First-principles data

| crystal | symmetry | method | remark | average volume per atom [Å³/atom] |
|---|---|---|---|---|
| CuMg<sub>3</sub>Zn<sub>2</sub> | Amm2 | DFT-PBEsol | - | 17.5 |
| Na<sub>3</sub>BiSe<sub>4</sub> | Cmmm | DFT-r2SCAN | doubtful: it relaxed to a cell whose proportions differ from the given one's by over 8% | 25.7 |